Simulation summary

1. Pmc21 AlInN2(010) [wurtzite (10-10)] on P3221 SiO2(10-10): r2SCAN+rVV10 shortest distance across 1.76 Å
2. Mn₅Ge₃ (0001) (P6₃/mcm) on a Sb₂Te₂Se (0001) (R-3m) substrate: r2SCAN+rVV10 shortest distance across 2.80 Å, interface dipole -0.40 eV
3. TiSi₂ (001) (Fddd) on a HfO₂ (111) (Fm-3m) substrate: r2SCAN+rVV10 shortest distance across 1.70 Å, interface dipole -0.27 eV
4. ZnGeAs₂ (100) (I-42d) on an AlP (100) (F-43m) substrate, coincidence cell 2: r2SCAN+rVV10 shortest distance across 2.31 Å
5. P42/mnm TaO2(100) on Pnma MoO3(100): r2SCAN+rVV10 shortest distance across 1.86 Å, interface dipole -1.29 eV
6. ZrNi₃ (10-10) (P6₃/mmc) on an AlGaAs₂ (100) (P-4m2) [zincblende (110)] substrate: r2SCAN+rVV10 shortest distance across 2.25 Å, interface dipole 0.37 eV
7. ThN (111) (Fm-3m) on an As₂O₅ (101) (P2₁2₁2₁) substrate: r2SCAN+rVV10 shortest distance across 2.14 Å, interface dipole -1.55 eV
8. MnPt (101) (P4/mmm) on a Ca₅P₃O₁₂F (0001) (P6₃/m) substrate: r2SCAN+rVV10 shortest distance across 2.13 Å, interface dipole 1.73 eV
9. Fm-3m Au(111) on P63/mmc InGaO3(0001): r2SCAN+rVV10 shortest distance across 2.29 Å, interface dipole 0.57 eV
10. Pm-3m BaMoO3(100) on C2/m Gd3BiO3(100): r2SCAN+rVV10 shortest distance across 2.12 Å, interface dipole 0.35 eV
11. TaC (100) (Fm-3m) on a Cu₂ZnSiS₄ (110) (Pmn2₁) substrate: r2SCAN+rVV10 shortest distance across 2.30 Å, interface dipole -0.46 eV
12. LaTe (100) (Fm-3m) on a GaN (100) (F-43m) substrate: r2SCAN+rVV10 shortest distance across 2.20 Å, interface dipole -4.75 eV
13. Fd-3m Pd13Te3(100) on F-43m YNiBi(100): r2SCAN+rVV10 shortest distance across 2.51 Å, interface dipole 1.09 eV
14. R32 Ni3Se2(01-12) on P21/m ZrS3(001): r2SCAN+rVV10 shortest distance across 3.30 Å, interface dipole -0.02 eV
15. Nb₃Pt (111) (Pm-3n) on a BiPO₄ (0001) (P3₁21) substrate: r2SCAN+rVV10 shortest distance across 2.03 Å, interface dipole -0.47 eV
16. Fm-3m Pt(110) on Fdd2 TiP2S6(100): r2SCAN+rVV10 shortest distance across 2.18 Å, interface dipole 0.22 eV
17. CuAl (10-1) (C2/m) on an AlN (10-10) (P6₃mc) substrate: r2SCAN+rVV10 shortest distance across 1.86 Å, interface dipole 0.42 eV
18. Zr₉S₂ (101) (I4₁/amd) on a BaTiO₃ (210) (P4mm) substrate: r2SCAN+rVV10 shortest distance across 2.06 Å, interface dipole 0.40 eV
19. Hf₃AlN (010) (Cmcm) on a Ca₄As₂O (001) (I4/mmm) substrate: r2SCAN+rVV10 shortest distance across 2.77 Å, interface dipole 2.05 eV
20. ScAl₃ (110) (Pm-3m) on a SmSI (0001) (R-3m) substrate: r2SCAN+rVV10 shortest distance across 3.24 Å, interface dipole -0.31 eV
21. V₂AlC (0001) (P6₃/mmc) on an InSe (0001) (P6₃/mmc) substrate: r2SCAN+rVV10 shortest distance across 2.39 Å, interface dipole -0.20 eV
22. Pd₂Si (0001) (P-62m) on a BP (111)B (F-43m) substrate: r2SCAN+rVV10 shortest distance across 2.16 Å, interface dipole -0.79 eV
23. LiPb (01-12) (R-3m) on a ScNiSb (110) (F-43m) substrate: r2SCAN+rVV10 shortest distance across 2.70 Å, interface dipole -0.11 eV
24. Pt₅Se₄ (001) (P2₁/c) on an InSb (110) (F-43m) substrate: r2SCAN+rVV10 shortest distance across 2.64 Å, interface dipole 0.81 eV